Ag(111) on HfO2(101) (tetragonal zirconia structure) by r2SCAN+rVV10 -> spacing 2.44 Å
gallium arsenide (110) contacted by tantalum disilicide by r²SCAN -> interface energy 1.51 J/m²
Mg(0001) on NbC(001) (rock salt structure) by r2SCAN+rVV10 -> work of separation 1.63 J/m², work of adhesion (at most twice the metal's surface energy) 1.33 J/m², contact angle 0 degrees, spacing 2.28 Å
aluminum (100)/Mg₃NF₃ (100) stack by r2SCAN+rVV10 -> shortest distance across 1.97 Å, interface dipole 1.87 eV